Calculated properties

CoIr3Pt8 in C2/m / GGA-PBEsol / energy of mixing from IrPt2 and CoPt2 in the Immm structure -8.126 meV/atom / Poisson's ratio (Hill average) 0.327 / longitudinal speed of sound in a polycrystal 4.691 km/s / transverse speed of sound in a polycrystal 2.381 km/s / elastic Debye temperature 326.0 K